C vacancy near the interface of nitridated SiO2 with the polar faces of 4H-SiC, 0.8 Å into the 4H-SiC from interface 2, the C face, (000-1), of 4H-SiC against nitrided SiO2, at a site bonded to 1 O + 3 Si
functional: DFT-r2SCAN
remark: one site in one model; a metastable level in HSE06; the defect moves or rebonds away from this site; the same calculation in HSE06 missed its lab check
(+2/+1) charge transition level above the VBM of 4H-SiC: 0.41 eV